Relaxed structures from a DFT study of the aqueous cleavage of the Si-C bond of SiF3-CH2SiH3 (a cluster model of SiC or SiCO) by two HF; 3 further explicit waters, its parts already together

They can include metastable forms and fragments. Learned potentials proposed many of the starting structures.

The reactants' complex (1 C, 5 F, 13 H, 3 O and 2 Si atoms, singlet), relaxed in B3LYP-D4 in a continuum of water:
24
pbc="F F F"
F 0.353 2.781 -0.992
Si 1.554 1.97 -0.32
F 1.699 2.538 1.165
F 2.866 2.487 -1.079
C 1.375 0.17 -0.426
Si 1.177 -0.581 -2.145
F -1.292 1.589 1.387
F -0.187 -2.364 1.771
O 0.021 -0.214 2.862
O -1.898 -2.026 -0.352
O -2.304 0.593 -0.531
H 0.502 -0.126 0.177
H 2.265 -0.279 0.049
H 1.055 -2.052 -2.021
H -0.043 -0.041 -2.795
H 2.355 -0.255 -2.987
H -1.893 0.932 -1.343
H -0.105 -1.461 2.24
H -0.476 0.469 2.349
H -0.383 -0.228 3.745
H -1.54 -2.465 -1.138
H -1.247 -2.2 0.362
H -2.126 -0.394 -0.519
H -1.73 1.157 0.539

The products' complex (1 C, 5 F, 13 H, 3 O and 2 Si atoms, singlet), relaxed in B3LYP-D4 in a continuum of water:
24
pbc="F F F"
F 0.045 2.31 -1.53
Si 0.729 2.611 -0.087
F 0.702 4.11 0.54
F 2.2 2.909 -0.812
C 0.121 -1.287 -1.463
Si 1.982 -1.414 -1.35
F 1.395 1.382 0.771
F -0.755 2.287 0.668
O -1.958 -1.381 1.46
O -2.714 0.53 0.032
O 0.359 -0.772 2.248
H -0.191 -1.047 -2.492
H -0.35 -2.239 -1.171
H 2.413 -1.721 0.04
H 2.493 -2.5 -2.231
H 2.638 -0.147 -1.767
H -2.542 -1.442 2.238
H -2.66 0.293 -0.908
H -0.995 -1.142 1.793
H 0.68 0.008 1.754
H 0.995 -1.477 2.044
H -2.027 1.219 0.169
H -2.302 -0.59 0.849
H -0.257 -0.5 -0.795

An intermediate (1 C, 5 F, 13 H, 3 O and 2 Si atoms, singlet), relaxed in B3LYP-D4 in a continuum of water:
24
pbc="F F F"
F 0.234 1.325 -1.243
Si -0.67 0.629 -0.068
F -1.353 -0.41 -1.278
F 0.212 1.549 1.099
C -2.319 1.272 0.479
Si -3.128 0.267 1.841
F 2.549 -1.238 -2.294
F -0.021 -0.738 0.62
O 2.92 1.298 0.966
O 2.665 -1.073 0.254
O 0.302 -1.664 -2.951
H -3.019 1.284 -0.372
H -2.214 2.302 0.857
H -2.274 0.237 3.057
H -3.356 -1.134 1.403
H -4.441 0.856 2.212
H 1.725 -1.228 0.503
H 2.685 -1.122 -0.754
H 1.975 1.534 1.111
H 2.857 -0.066 0.555
H 0.111 -2.616 -2.911
H 3.355 1.395 1.829
H -0.341 -1.229 -2.338
H 1.545 -1.432 -2.578
